DFT results

When the Si-C pair (Si on Mo's site and interstitial C) in cubic Mo (Im-3m, No. 229) (108-site supercell, 3.54 Å apart, sharing 2 host neighbours, C beside 6 Mo) is calculated with r²SCAN (remark: not checked against measurements; the interaction reaches far, so further shells and periodic images may matter), the binding energy (positive if they attract) is 0.097 eV.